compound, space group, functional, remark, energy relative to the I-4m2 order [meV/atom]
InGa₂Al₂P₅, "C222, no. 21", WC, doubtful: it includes the strain energy of another functional's geometry, -4.231